Computed values

| Compound | Space group | Method | Average volume per atom [A^3/atom] |
|---|---|---|---|
| VLi3Cl6 | C2, monoclinic | r2SCAN+U | 20.1 |
| RuFeVTi | P4mm, tetragonal | r2SCAN | 13.4 |
| Ti5S8 | Pm, monoclinic | r2SCAN+rVV10 | 18.1 |
| ZnMnHf2 | P4/mmm, tetragonal | r2SCAN | 16.8 |
| Sn3EuCs4Se9 | R3, rhombohedral | r2SCAN+rVV10 | 34.5 |
| ScMgNi10 | Pmmm | r2SCAN | 12.5 |
| Ru5Ti3P4 | Pm, monoclinic | r2SCAN | 13.5 |
| NiCo3Mg2 | R-3m, rhombohedral | r2SCAN | 13.2 |